Simulation summary

SnIn2Se4 (tin indium selenide), isolated sheet
functional: rev-vdW-DF2
mean nearest-neighbour distance: 2.752 Å
thickness excluding van der Waals radii: 10.20 Å
lattice parameter a: 4.022 Å
avg. NN distance at the In site (6 neighbors): 2.834 Å

NbMoS4 (niobium molybdenum sulfide) [P-6m2, No. 187]
functional: PBE+D3(BJ)
min. optical phonon freq. at Γ (imag. as negative): 29.85 cm⁻¹

Sr2Y2Fe4O11 (strontium yttrium iron oxide) [Cmmm, No. 65]
functional: PBE+U
enthalpy of formation: -2.58 eV atom⁻¹

Ag2VSiO5 [P4/nmm, No. 129]
functional: PBE+U
lattice parameter a: 6.523 Å
c lattice constant: 5.520 Å